DFT-HSE06 gives tetragonal TiIrO4 (I4_1md) a density of states within about 0.4 eV of the Fermi level of 0.288 states/eV per atom.
r2SCAN+rVV10+SOC predicts that the neutral V_La defect (6-fold site) in hexagonal LaPdNi3B (P6/mmm) (36-atom supercell) has a density of states within about 0.4 eV of the Fermi level of 0.424 states/eV per atom.
DFT (LDA) predicts that orthorhombic Au4In3Sb (Pmm2) has a density of states within about 0.4 eV of the Fermi level of 0.358 states/eV per atom.
optB88-vdW predicts that the Pd_Si defect in tetragonal dihafnium silicide (Hf2Si) (I4/mcm) (x_Pd = 12.5%) has a density of states within about 0.4 eV of the Fermi level of 0.647 states/eV per atom.
MS1 predicts that tetragonal WPd6Zn (P4/mmm) has a density of states within about 0.4 eV of the Fermi level of 0.453 states/eV per atom.
DFT-HSE06 predicts that the Hg_Zn defect (site 3 of 3) in tetragonal CaZn11 (I4_1/amd) (1 out of 22) has a density of states within about 0.4 eV of the Fermi level of 0.179 states/eV per atom.
DFT-HSE06 predicts that Nb4InC2P (P-6m2) has a density of states within about 0.4 eV of the Fermi level of 0.333 states/eV per atom.
HSEsol predicts that the Nb_Ta defect (site 3 of 3) in rhombohedral Ta3WO6 (R3) (1 out of 12) (remark: doubtful: the cells may differ in a second way, such as a distortion that only some of them made, so their differences needn't come from the stated change) has a density of states within about 0.4 eV of the Fermi level of 0.120 states/eV per atom.
DFT-PBEsol gives the neutral N_i defect in orthorhombic Ba5TaN4F2 (Amm2) (36-atom supercell) a density of states within about 0.4 eV of the Fermi level of 0.001 states/eV per atom.
DFT-r2SCAN gives rhombohedral TiTaC2 (R-3m) a density of states within about 0.4 eV of the Fermi level of 0.259 states/eV per atom.
DFT-PBEsol predicts that S substituting for N (site 7 of 8) in Mo5Cr3N8 (P3m1) (4.17% S) has a density of states within about 0.4 eV of the Fermi level of 0.555 states/eV per atom.
HSEsol gives the neutral V_N defect (site 4 of 7) in monoclinic Hf2Zr4TiN7 (Cm) (42-atom supercell) a density of states within about 0.4 eV of the Fermi level of 0.296 states/eV per atom.
vdW-DF3-opt1 gives the S_N defect (next to 3 Nb and 3 Ti) in trigonal ZrTiNb2N4 (P3m1) (1 out of 16) a density of states within about 0.4 eV of the Fermi level of 0.331 states/eV per atom.
SCAN predicts that trigonal Ti8TaW27 (P3m1) has a density of states within about 0.4 eV of the Fermi level of 0.714 states/eV per atom.
DFT-r2SCAN predicts that a neutral Nb-on-Sn antisite in Nb5SnGe2 (Fmmm) (32-atom cell) has a density of states within about 0.4 eV of the Fermi level of 0.478 states/eV per atom.
r2SCAN+SOC gives the neutral V_Bi defect in rhombohedral Ti4C3Bi (R-3m) (32-atom supercell) (remark: doubtful: the average over energy may be far from the value at the Fermi level itself, and can even change the other way) a density of states within about 0.4 eV of the Fermi level of 0.518 states/eV per atom.
DFT-PBEsol predicts that the Ru_Al defect (site 1 of 3) in h-TiAl2 (1 out of 24) has a density of states within about 0.4 eV of the Fermi level of 0.557 states/eV per atom.
optB86b-vdW gives the As_Ge defect in hexagonal Mn2Ge (P6_3/mmc) (x_As = 16.7%) a density of states within about 0.4 eV of the Fermi level of 1.001 states/eV per atom, a spin polarisation near the Fermi level of -10.85 %, a net spin moment of the cell of 22.13 μB and a largest spin moment on one atom of 1.997 μB.
DFT-PBEsol gives the Mo_Ir defect (site 1 of 2) in tetragonal FeIr3 (P4/mmm) (1 out of 24) a density of states within about 0.4 eV of the Fermi level of 1.081 states/eV per atom, a net spin moment of the cell of 0.001 μB and a largest spin moment on one atom of 2.291 μB.
MGGAC predicts that a neutral Zr vacancy in La3ZrO (Pm-3m) (40-atom cell) has a density of states within about 0.4 eV of the Fermi level of 0.997 states/eV per atom.
DFT-r2SCAN gives La2Ni4SbAs3 (P-4m2) a density of states within about 0.4 eV of the Fermi level of 0.522 states/eV per atom.
DFT-r2SCAN predicts that Co substituting for Mn in Mn3Al10 (P63/mmc) (1 in 6) has a density of states within about 0.4 eV of the Fermi level of 0.380 states/eV per atom, a spin polarisation near the Fermi level of -15.79 %, a net spin moment of the cell of 9.549 μB and a largest spin moment on one atom of 2.212 μB.
DFT-PBEsol gives LaPdHg (P31m) a density of states within about 0.4 eV of the Fermi level of 0.677 states/eV per atom.
optPBE-vdW gives the neutral He_i defect in hexagonal plutonium(III) chloride (PuCl3) (P6_3/m) (24-atom supercell) (remark: doubtful) a density of states within about 0.4 eV of the Fermi level of 1.378 states/eV per atom and a spin polarisation near the Fermi level of 100 %.